DFT results

According to r2SCAN meta-GGA, Be3ScN3 (R-3) has a bulk modulus of 206 GPa.
At the r2SCAN meta-GGA level, hexagonal Mg3ZrS4 (No. 194) shows a bulk modulus of 93 GPa.
According to r2SCAN meta-GGA, rhombohedral Ni3Al2Si3 (No. 160) has a bulk modulus of 168 GPa.
At the r²SCAN+rVV10 level, monoclinic Na2ScInS4 (No. 10) shows a bulk modulus of 57 GPa.
At the r2SCAN meta-GGA level, triclinic CmHf6TaO16 (No. 1) shows a bulk modulus of 184 GPa.
At the r2SCAN meta-GGA level, rhombohedral CoSc3O6 (No. 148) shows a bulk modulus of 196 GPa.
According to r²SCAN+rVV10, trigonal CaBe2(NH3)2F6 (No. 147) has a bulk modulus of 30 GPa.
When ZnSnP2 (chalcopyrite, I-42d) is measured, the bulk modulus is 69.4 GPa (298 K). According to r2SCAN meta-GGA, orthorhombic ZnSnP2 (No. 26) has a bulk modulus of 74 GPa.
At the r2SCAN meta-GGA level, Sc2CoRhGe2 (P21/m) shows a bulk modulus of 136 GPa.
At the r2SCAN meta-GGA level, cubic Y4InTe3 (No. 221) shows a bulk modulus of 62 GPa.
According to r2SCAN meta-GGA, hexagonal MoGaGe (No. 178) has a bulk modulus of 174 GPa.
At the r2SCAN meta-GGA level, tetragonal K5TeSe2 (No. 87) shows a bulk modulus of 19 GPa.
According to r²SCAN+rVV10, monoclinic PbBiMn2AlO8 (No. 8) has a bulk modulus of 94 GPa.
According to DFT (PBEsol), tetragonal Sr2Sc7Hf2In3C3O2 (No. 99) has a bulk modulus of 79 GPa.
According to r2SCAN meta-GGA, rhombohedral perovskite PrAlO3 has a bulk modulus of 206 GPa.
According to r2SCAN meta-GGA, hexagonal PdCu47Ge6 (No. 174) has a bulk modulus of 156 GPa.
At the r2SCAN meta-GGA level, orthorhombic LuSc2SbO7 (No. 63) shows a bulk modulus of 189 GPa.
According to r2SCAN meta-GGA, monoclinic CsRbHf4Zr4N10 (No. 10) has a bulk modulus of 170 GPa.
According to DFT (PBEsol), Ba5Pt2Ga2O5 (I4/mmm) has a bulk modulus of 88 GPa.
At the r2SCAN meta-GGA level, hexagonal HfSe (No. 187) shows a bulk modulus of 136 GPa.
According to r2SCAN meta-GGA, Al3V3O8 (R-3m) has a bulk modulus of 218 GPa.
According to r²SCAN+rVV10, Ge2Se3 (Cmc21) has a bulk modulus of 27 GPa.
At the r²SCAN+rVV10 level, triclinic In7Te8I5 (No. 1) shows a bulk modulus of 17 GPa.
According to r2SCAN meta-GGA, tetragonal SrNi4Sb2 (No. 140) has a bulk modulus of 118 GPa.